Computed values

- alpha-quartz silicon dioxide, (Zr_Si + P_Si) complex, charge 0, spin 1/2, about C1 symmetry, nucleus: Si with 4 O at 1.60 to 1.63 Å, 3.0 Å from the atom with the most spin: DD-PBE0 on HSE06 geometries (remark: this charge is never the stable one; the isotropic part lacks core polarization) isotropic hyperfine constant a(²⁹Si) -5.97 MHz, A_dip(²⁹Si) (A∥ = A_iso + 2A_dip) -0.60 MHz
- 4H-carborundum, (N_i + Ti_Si) complex, 4H polytype, charge 0, spin 1/2, on the quasi-cubic site of Si, about Cs symmetry, nucleus: Si with 4 C at 1.85 to 1.89 Å, 2.65 Å from the atom with the most spin, mean of 2 alike: DD-PBE0 on HSE06 geometries (remark: the isotropic part lacks core polarization) isotropic hyperfine constant a(²⁹Si) -90.0 MHz, A_dip(²⁹Si) (A∥ = A_iso + 2A_dip) -14.2 MHz
- diamond cubic elemental silicon, (C_Si + Bi_Si) complex, charge 0, spin 1/2, about C3v symmetry, nucleus: Si with 4 Si at 2.33 to 2.36 Å, 6.46 Å from the atom with the most spin, mean of 3 alike: PBEsol on HSE06 geometries (remark: the isotropic part lacks core polarization) isotropic hyperfine constant a(²⁹Si) -1.54 MHz, A_dip(²⁹Si) (A∥ = A_iso + 2A_dip) -0.57 MHz